crystal, space group, theory, energy of formation [eV per atom]
KSmO₂, R-3m, MACE-MPA-0 (machine-learned potential), -2.8